DFT results

crystal, space group, case, method, remark, engineering tensile strain at peak stress [%]
Cu3Sn, Pmmn, "D0a, b < c < a, uniaxial tension along [001], other stresses relaxed", DFT (r2SCAN), not checked against measurements, 16.2
WS2, P63/mmc, "2H, uniaxial tensile stress along [2-1-10]", optB88-vdW, not checked against measurements; the structure may change to another form before the highest stress, 22.5
BN, P63/mmc, "hexagonal layered structure stretched along [2-1-10], all other stress components relaxed", r2SCAN+rVV10, not checked against measurements; in r2SCAN+rVV10 an instability sets in before the peak, 37.5
PdSi, Pnma, "MnP prototype, b < a < c setting, [001] tensile loading, other stresses relaxed to zero", DFT (PBEsol), not checked against measurements, 15